| Formula | System | Theory | Remark | Result |
|---|---|---|---|---|
| CH3OH adsorbed on Ru(10-11) | - | rev-vdW-DF2 | this method missed its lab check on binding energies | harmonic Gibbs free energy of adsorption at 10 Pa and 200 °C 0.35 eV; harmonic Gibbs free energy of adsorption at 10 Pa and 300 °C 0.58 eV; harmonic Gibbs free energy of adsorption at 10 Pa and 400 °C 0.81 eV |
| InGaZnO4 in the amorphous state | O atom (bonded to 2 In and 1 Zn; 3.02 Å from the defect) at an O vacancy holding one H (charge -1; as H on metal; the missing O was bonded to 2 In and 2 Zn; nearest metals In at 2.0 Å, Zn at 2.0 Å, In at 2.5 Å, Zn at 2.8 Å and Ga at 3.6 Å) | r2SCAN | not checked against measurements; a learned potential made the glass; it may ionize in a larger cell; metals trap two of the electrons, and in HSE06 such forms are almost never as stable as charge +1; without the cell's charged background, about 0.2 eV higher per unit of positive charge; with the core hole its sign may differ | initial-state O 1s core-level binding energy shift relative to the O average in the defect-free film -0.39 eV; O 1s binding energy shift without final-state effects, relative to the same atom in the absence of the defect 0.11 eV |
| the gas-phase dissociative ionization e⁻ + HNSi → NH⁺ + Si + 2 e⁻ | parent molecule: iminosilylene | CCSD(T)//ωB97X-D3(BJ) | not checked against measurements; a ground state's spin is unsure; spin-contaminated | reaction threshold energy from thermochemistry at 0 K 19.98 eV |
| amorphous In-Ga-O with In:Ga = 1:5 | Ga atom (neighbours O at 1.80, 1.93, 2.11 and 2.23 Å; H at 1.56 Å; nearest metal Ga at 2.89 Å; 1.56 Å from the defect) at interstitial H (charge -1; as H on metal; nearest metals Ga at 1.6 Å, Ga at 2.0 Å, Ga at 2.4 Å, In at 3.1 Å and Ga at 3.2 Å) | r2SCAN | such values missed their lab check; a learned potential made the glass; usually not the lowest form at this charge | quadrupole interaction constant C_Q of the ⁷¹Ga nucleus -34.0 MHz; η (EFG) 0.86 |